DFT results

Compound; Symmetry; Theory; Calculated bandgap [eV]
ZrSi2O6; C2/m; HSE06 hybrid DFT; 5.57